Calculations on Ag2 Mg1 Se4 Sn1 [I-42m, tetragonal] with DFT (r2SCAN) yield an E_form of -0.58 eV per atom.